Q: What does revPBE give for trigonal VSi₃C₄ (space group No. 156)?
A: The calculated energy band gap is 0.00 eV.

Q: What does DFT-PBEsol give for tetragonal NaLiCu₂Se₂ (space group No. 99) (+3% uniaxial deformation along [001]) (remark: without LO-TO splitting)?
A: The top zone-centre optical mode is 229 cm⁻¹.